DFT results

TaSi₂ (P6₂22, hexagonal), W atom occupying a Ta lattice site (W_Ta) by PBEsol + defect scattering theory (remark: not checked against measurements) -> residual resistivity in the dilute limit (averaged over directions) 13.6 μΩ cm per at.%
clean amorphous InGaZnO₄ surface, surface Zn atom (bonded to 3 O, and to C of the adsorbate; 1.0 Å below the adsorbate-free surface's top heavy atom) beside intact adsorbed AlEt3, coverage = 0.86/nm2 by PBEsol ΔSCF on r2SCAN+rVV10 geometries (remark: its lab check passed, but had no case like this; one small patch, and a learned potential made the glass; its calibration, in a metal, may not carry over; at best metastable, as a reacted form is lower) -> core-level Zn 2p3/2 binding energy (from the vacuum level of the adsorbate-free surface, calibrated to one measured line) 1027.67 eV
amorphous Al2O3 with 7.2 OH per nm², reaction C4H12NSi* + H2O → C4H13NOSi + H* at a full inhibitor layer of bis(dimethylamino)dimethylsilane (bound by SiMe2(NMe2)2 + H* → SiC4H12N* + C2H7N; 1.8 per nm²), 1.11 nm² cell by rev-vdW-DF2//r2SCAN+rVV10 (remark: r2SCAN+rVV10 missed its lab check on layers' densities and losses; a higher saddle may lie on the way; one patch of a glass that a learned potential made; the slab has a lower form) -> activation barrier (from the adsorbed state) 1.76 eV, transition-state energy (relative to the separated reactants) 1.06 eV
the reaction SiH(CH3)3* → Si(CH3)3* + H* on Ru(0001) by harmonic transition-state theory on optB88-vdW//rev-vdW-DF2 (remark: the same calculation in rev-vdW-DF2 missed its lab check on barriers; it probably has a faster way to split; the saddle is mainly another motion than the bond's breaking) -> log10 of the forward rate constant in s⁻¹ (200 °C) 11.6, log10 of the forward rate constant in s⁻¹ (300 °C) 11.8, log10 of the forward rate constant in s⁻¹ (400 °C) 12.0, log10 of the backward rate constant in s⁻¹ (300 °C, per site at unit coverages) 3.2, log10 of the reaction probability per collision from the gas (300 °C) -0.1
ferroelectric orthorhombic HfO₂, C atom occupying an O lattice site neighboring the O vacancy (C_O–V_O), charge -1, spin 1/2, on the O site with 3 Hf at a mean 2.10 Å and the O site with 4 Hf at a mean 2.18 Å, about C1 symmetry, nucleus: O with 3 Hf at 2.03 to 2.15 Å, 3.24 Å from the atom with the most spin by HSE06 (remark: this charge is never the stable one; the electron may be partly the host's own) -> isotropic ¹⁷O hyperfine coupling a -15.4 MHz, axial ¹⁷O hyperfine coupling b (A∥ = a + 2b) -3.57 MHz, quadrupole coupling eQVzz/h of ¹⁷O 1.51 MHz, field-gradient asymmetry η 0.71, net spin on the atom (in its Voronoi cell) 0.048 electrons, net s spin on the atom (in its PAW sphere) 0.002 electrons
wurtzite AlN with 4.17% B on the cation sublattice, uniform switching path through layered-hexagonal, (0001) film, ε_biax = -1%, one quasirandom Al₄₆B₂N₄₈ cell by HSE06 on r2SCAN+rVV10 geometries -> computed band gap (at the transition state) 4.93 eV
α-cristobalite SiO2(101) with 4.9 single silanols per nm², reaction O-AlMe2* + OH → O-AlMe(OH)* + Me (ligand's substitution by a radical; following O-H* + AlMe3 → O-AlMe2* + CH4; the grafted Al is bonded to one O and one OH of the surface), 1.63 nm² cell by RPBE//r2SCAN+rVV10 (remark: not checked against measurements) -> reaction energy (from the separated reactants to the separated products) -2.27 eV, reaction energy (from the separated reactants to the separated products, at the best site found) -2.38 eV, reaction energy (from the separated reactants to the adsorbed products, before desorption) -2.18 eV, desorption energy of the gaseous product -0.09 eV
SiGe (F-43m) with P on 3.7% of the Ge sites (8.7×10²⁰ cm⁻³), ordered alloy, periodic array of neutral dopants, at the undoped r2SCAN lattice, no spin-orbit coupling by r2SCAN (remark: the same calculation in HSE06 missed its lab check) -> optical effective mass (undoped host with as many electrons in rigid bands) 0.377 m_e, unscreened plasma energy (undoped host with as many electrons in rigid bands) 1.78 eV
pair of neutral W and Hg atoms in vacuum, lowest-energy electronic solution found by scalar-relativistic r2SCAN -> energy of the next electron configuration found above the lowest (2 Å apart) 0.37 eV, energy of the next electron configuration found above the lowest (2.2 Å apart) 0.56 eV, energy of the next electron configuration found above the lowest (2.8 Å apart) 0.68 eV
Be₂Cu (Fd3̄m, cubic) by PBEsol (remark: not checked against measurements) -> product ρλ of resistivity and mean free path (constant mean free path) 13.3 ×10⁻¹⁶ Ω m²
ordered In₀.₇₅Al₀.₂₅As (P4̄3m, cubic), Hf atom occupying an Al lattice site (Hf_Al), ordered compound, μi set to the pure elements by rev-vdW-DF2 with HSE06 band edges (remark: not checked against measurements) -> formation energy with Fermi level in mid gap 0.42 eV, most stable charge with Fermi level in mid gap 1 e
a Si dangling bond (backed by three O) near the interface of SiO2 on Si(001) (model 2), 2.6 Å into the amorphous SiO2 from interface 1 by HISS (remark: one site in one model; one charge is only metastable; the same calculation in HSE06 missed its lab check) -> transition level above valence band of Si (0/-1) 1.85 eV
polar orthorhombic (Pca21) ZrO₂ with Ce on 6.25% of the cation sites, +2% biaxially strained (111) film, disorder represented by a single Zr₃₀Ce₂O₆₄ SQS, concerted polarization flip via Pbcm as the oxygens pass between cations from one side of their plane to the other by HSE06 on r2SCAN+rVV10 geometries -> computed band gap (at the transition state) 3.84 eV
surface decomposition of Al(CH₃)F₂* to Al(CH₃)F* + F* on the Al termination of RuAl(100) by rev-vdW-DF2 (remark: this method missed its lab check) -> activation barrier from the adsorbed reactant 1.06 eV, energy of the transition state relative to the gas-phase reactant -1.36 eV
reaction cyclo[C(CH2CH3)CH2CH2CHCH]* → EtCpH* + H* on Ni/Si-terminated NiSi(111), EtCpH: 1-ethylcyclopentadiene by optB88-vdW//rev-vdW-DF2 (remark: not checked against measurements) -> reaction energy (each species adsorbed separately) 0.26 eV
wurtzite GaN with Lu on 16.7% of the cation sites, (0001) film at -2% biaxial strain, one quasi-random Ga40Lu8N48 cell, single domain by r2SCAN+rVV10 (remark: not checked against measurements) -> elastic constant C11 325 GPa, elastic constant C12 157 GPa, elastic constant C13 124 GPa, elastic constant C33 337 GPa, elastic constant C44 72 GPa
trisilylamine adsorbed on hydroxylated monoclinic ZrO2(-111), with 4.5 bridging OH per nm², coverage 0.75 per nm², intact by rev-vdW-DF2//r2SCAN+rVV10 (remark: not checked against measurements) -> adsorption energy (negative if bound) -1.05 eV
pair of neutral He and Be atoms in vacuum, most stable electronic state found, E = 0 for the dissociated atoms by scalar-relativistic r2SCAN (remark: not checked against measurements) -> interaction energy (0.6 Å apart) 24.96 eV, interaction energy (0.7 Å apart) 15.12 eV, interaction energy (0.8 Å apart) 9.528 eV, interaction energy (0.9 Å apart) 6.340 eV, interaction energy (1 Å apart) 4.496 eV, interaction energy (1.1 Å apart) 3.340 eV
pair of neutral Li and As atoms in vacuum, most stable electronic state found, E = 0 for the dissociated atoms by scalar-relativistic PBE0 (remark: not checked against measurements) -> interaction energy (0.35 Å apart) 573.7 eV, interaction energy (0.4 Å apart) 419.1 eV, interaction energy (0.45 Å apart) 313.7 eV, interaction energy (0.5 Å apart) 237.1 eV, interaction energy (0.6 Å apart) 136.8 eV, interaction energy (0.7 Å apart) 81.00 eV
monolayer MoS2, with one top S in 16 missing, etch step SOCl2(g) → Cl (on 3 Mo) + SOCl (near the surface, with no covalent bond to it) (SOCl2 breaking its S-Cl bond), in-plane cell area of 1.40 nm² by r2SCAN+rVV10 (remark: the path was followed in a higher electronic state) -> zero-point correction to the reaction energy (from the separated reactants to the product) -0.01 eV
gas-phase dissociation Zn(Me-amd)⁺ → Zn + Me-amd⁺ (rearranged), Me-amd: N,N'-dimethylacetamidinato by ωB97M-V//ωB97X-D3(BJ) (remark: not checked against measurements) -> dissociation energy at 0 K 2.77 eV
SiICH₃(ads) → SiCH₃(ads) + I(ads) on Si-terminated C54-phase TiSi₂(111) by rev-vdW-DF2 -> Si-I distance in the transition state (breaking bond) 3.34 Å, magnitude of the transition state's imaginary frequency (rigid slab) 47 cm-1, net Bader charge on the adsorbate in the transition state -0.39 e, zero-point correction to the forward barrier -0.02 eV
4H-SiC (P6₃mc, hexagonal), Li atom occupying a Si lattice site (Li_Si), 4H phase, silicon k position, q = -3, 1×10²⁶ defects/m³, 300 K, relaxation-time approx., no scattering by free electrons or holes by PBEsol (partly with r2SCAN force constants) + T-matrix and Boltzmann transport (remark: the same calculation in r2SCAN missed its lab check on dopants that give free carriers; the defect's scattering is probably a little low) -> phonon frequency (below which 50% of the heat is carried) 3.8 THz, phonon mean free path (below which 50% of the heat is carried) 900 nm
Ag_5 on monolayer h-BN, unreacted with the surface by r2SCAN+rVV10 (remark: this method missed its lab check; the program warned about an electronic state) -> energy of the heaped or upright form less the flat-lying form 0.29 eV
bcc W(110) / Rh2Si-terminated MnP-type RhSi(101) junction, stack order bottom → top, 11:3 coincidence-lattice match, strained by at most 2.2%, twist angle 4° between consecutive crystals' close-packed rows by PBEsol + Landauer transport (remark: the same calculation in r2SCAN missed its lab check on sharp joins of pure metals; an idealized interface) -> specific resistance 5.46 fΩ m², mean electron reflection probability (incident from the lower W) 86.8 %, mean electron reflection probability (incident from the upper RhSi) 41.8 %, Landauer conductance per area 0.1178 ×10¹⁵ S/m²
non-crystalline In–Ga–Zn oxide with [In]:[Ga]:[Zn] = 1:2:1, O atom (bonded to 2 In and 1 Ga; 3.66 Å from the defect) at interstitial H (charge -1; as H on metal; nearest metals Zn at 1.7 Å, Ga at 1.9 Å, Zn at 2.6 Å, Ga at 2.9 Å and In at 3.0 Å) by r2SCAN (remark: not checked against measurements; a learned potential made the glass; usually not the lowest form at this charge; includes a lasting rearrangement of the glass; without the cell's charged background, about 0.2 eV higher per unit of positive charge; with the core hole its sign may differ) -> initial-state O 1s binding-energy shift (relative to its element's mean in the defect-free film) -0.20 eV, initial-state O 1s binding-energy shift (relative to the same atom without the defect) 0.12 eV
WC (P6̄m2, hexagonal), randomly distributed substitutional Cl on C sites, 12% of C sites, equivalent to 5.9 per 100 total lattice sites by PBEsol -> density 15.4 g/cm³, volume change from the perfect crystal with as many sites (uncertain by 0.5 points or more) 4.3 %
gaseous bis(acetylacetonato)platinum (Pt(acac)2), O atom (bonded to C and Pt; one of 4 alike), molecule in isolation by RPBE ΔSCF on r2SCAN+rVV10 geometries (remark: its lab check passed, but lacked some of these elements) -> core-level O 1s binding energy (from the vacuum level, calibrated to one measured line) 537.31 eV, core-level O 1s binding-energy shift (relative to O bonded to 2 H in gaseous H2O) -2.59 eV
W_In-H complex near the amorphous Al₂O₃/bixbyite In₂O₃(001) interface, in bixbyite In₂O₃, 6.6 Å from interface 1 by r2SCAN (remark: one site in one model; the passivant doesn't stay bonded at the defect; an unsure charge correction; not checked against measurements) -> binding energy (positive if bound) relative to interstitial H 7.3 Å into the bixbyite In2O3 (Fermi level at the VBM of bixbyite In2O3) -0.28 eV, binding energy (positive if bound) relative to interstitial H 7.3 Å into the bixbyite In2O3 (Fermi level at mid-gap of bixbyite In2O3) -0.28 eV, binding energy (positive if bound) relative to interstitial H 7.3 Å into the bixbyite In2O3 (Fermi level at the CBM of bixbyite In2O3) -0.28 eV
pair of neutral Ti and Nb atoms in vacuum, most stable electronic state found, E = 0 for the dissociated atoms by scalar-relativistic MP2 (remark: not checked against measurements) -> interaction energy (0.35 Å apart) 4237.0 eV, interaction energy (0.4 Å apart) 2925.3 eV, interaction energy (0.45 Å apart) 2095.4 eV, interaction energy (0.5 Å apart) 1541.0 eV, interaction energy (0.6 Å apart) 878.4 eV, interaction energy (0.7 Å apart) 519.5 eV
dissociative attachment process e + AlH₂(SH) → H + AlH(SH)⁻ in the gas phase by CCSD(T)//ωB97X-D3(BJ) (remark: not checked against measurements) -> thermochemical threshold energy at 0 K 2.01 eV
clean (110) surface of tungsten, reaction Hf(NMe2)4 → C8H23HfN4* + H* (by C-H scission; Hf(NMe2)4 = tetrakis(dimethylamido)hafnium) at a full inhibitor layer of hexanethiol (bound by HexSH → C6H13S* + ½ H2; 6.1 per nm²), supercell area of 1.48 nm² by rev-vdW-DF2//r2SCAN+rVV10 (remark: not checked against measurements; from a constrained structure, not a true saddle; the inhibitors move aside, over an unknown barrier) -> transition-state energy (relative to the separated reactants) 10.74 eV, activation barrier (from the adsorbed state) 11.07 eV, shift of the transition-state energy by the inhibitor (inhibited less uninhibited surface, each at its best site) 13.78 eV